First-principles data

Task: estimate the r2SCAN+D4 result for Pt2Ag5H4 [Cmmm].
Answer: formation enthalpy 0.00 eV per atom

Task: estimate the HSE06+D3 result for zinc blende Ge0.5Si0.5 [F-43m].
Answer: net magnetic moment μ 0.00 μ_B/atom

Task: estimate the r2SCAN meta-GGA result for TiGe3O8 [Cmmm] (temperature: 300).
Answer: largest eigenvalue of κ_lat (r2SCAN, phonon BTE, T = 300 K) 29.32 W/(m K), isotopically pure average lattice thermal conductivity at 300 K (r2SCAN, BTE) 24.30 W/(m K), four-phonon scattering fraction for heat-carrying modes at 300 K from the Boltzmann transport equation with r2SCAN 3.9 %, phonon mean free path at which the normalized cumulative κL reaches 0.5 (BTE with r2SCAN, T = 300 K) 44.9 nm, κph,a (300 K, r2SCAN BTE) 20.94 W/(m K) and b-axis κl at T = 300 K obtained by solving the BTE with the r²SCAN functional 20.67 W/(m K)

Q: What does TASK give for NaLi5Zn3S6 [P31m]?
A: The excess of the minimum direct energy gap over Eg (DFT, TASK functional) is 0.00 eV.